## cubic SrFeO3, Rh-for-Sr substitution, 1 in every 7 substituted
DFT-PBEsol results
ΔE_sub: 7.31 eV

## Ba2Cu2O3, (100)-oriented film, film thickness ~13 Å, plane indexed on the ordered lattice, Sr replacing the outermost Ba atoms
rev-vdW-DF2 results
ionization energy: 4.11 eV

## Sc6Ge2PTe3 (space group C2/m, #12)
r²SCAN+D3(BJ)-ATM+SOC results
enthalpy of formation: -1.36 eV/atom

## Ga2GeO5 (space group Cmcm, #63)
DFT-PBEsol results
cell volume per atom: 10.8 A^3/atom

## RbAuSeS2 (space group C2/c, #15)
r²SCAN+D4 results
cell volume per atom: 28.2 A^3/atom

## LiInSi2O6 (space group C2/c, #15), Zn-for-In substitution, 1 in every 4 substituted
DFT-PBEsol results
total spin moment ms of the cell: 1 μB
largest on-site spin moment: 0.173 μB

## PbSnO3 (space group C2/m, #12), (1 0 0) slab, 6.3 Å slab
DFT-r2SCAN results
electron affinity χ: 3.86 eV

## Ba2IrCu (space group R3m), Au substituting for Cu, 1 in 7
DFT-r2SCAN results
a-axis length: 4.421 Å
c-axis lattice parameter: 25.44 Å
mean dopant–neighbour distance over the 3 closest atoms: 2.704 Å
relative change in volume per atom: 1.542 %

## ScTiPd6 (space group P4/mmm, #123)
DFT-r2SCAN results
a-axis length: 3.933 Å
c-axis lattice parameter: 7.862 Å

## Ra2LuMoO6 (space group I4/mmm, #139), Se-for-O substitution, 1 in every 18 substituted
r²SCAN-L results
density of states within about 0.4 eV of the Fermi energy: 0.447 states/eV per atom

## Nb2Mo3S7Se3 (space group Cm, #8)
optB88-vdW results
computed VBM–CBM gap: 0.00 eV

## RbKSe5 (space group Cm, #8), (0 1 0) slab, 8.4 Å slab
DFT-PBEsol results
ionization energy: 4.41 eV

## Mo4Co3 (space group P6/mmm, #191), vanadium-for-Mo substitution (14-fold site), with 6.25% vanadium
GAM results
density of states within about 0.4 eV of the Fermi energy: 1.192 states/eV per atom

## KS (space group P-62m, #189)
rSCAN results
computed widest gap in the density of states around EF: 1.733 eV
computed electronic gap between occupied and empty levels: 1.733 eV

## In8Te2Se3S3, neutral Te-site vacancy (site 2 of 2) in a sheet, vs. pure elements, 32 atoms/cell
vdW-DF2 results
remark: doubtful: it includes the strain energy of another functional's geometry
E_form: 0.55 eV

## Sc2InN, (10-10)-oriented film, film thickness ~14 Å, plane indexed on the ordered lattice, Ga replacing the outermost In atoms
DFT-PBEsol results
⟨dNN⟩: 2.382 Å
out-of-plane distance between the outermost atoms: 12.72 Å
substituent–host NN distance in the slab: 2.946 Å

## Cu3Sn2Bi (space group P63/mmc)
DFT-PBEsol results
cell volume per atom: 19.2 A^3/atom

## CoGa4Al (space group I4/mcm), neutral Al-on-Ga antisite, 24-atom cell, from the pure elements
DFT-PBEsol results
E_form: -0.10 eV

## SrPdP (space group P-6m2)
rSCAN results
remark: doubtful
density of states within about 0.4 eV of the Fermi energy: 0.419 states/eV per atom

## PdAu3Cu2In3 (space group P-62m), neutral In vacancy, 27-atom cell
DFT-r2SCAN results
density of states within about 0.4 eV of the Fermi energy: 0.308 states/eV per atom

## CaYSn2 (space group P4/mmm), La substituting for Y, 25% La
mTASK results
density of states within about 0.4 eV of the Fermi energy: 0.463 states/eV per atom

## ZrAl3 (space group C2/m, #12), neutral H interstitial, 32 atoms per supercell
DFT-r2SCAN results
density of states within about 0.4 eV of the Fermi energy: 0.245 states/eV per atom

## hcp Sn, (0001) slab, 10.7 Å slab
DFT-HSE06 results
remark: doubtful: it includes the strain energy of another functional's geometry
surface energy per unit area: 0.40 J/m2
observed: Sn (I41/amd): mean surface energy 0.68 J/m² (polycrystal)

## half-Heusler NbCoGe, (1 1 0) slab, 6.0 Å slab
DFT-PBEsol results
surface energy per unit area: 2.72 J/m2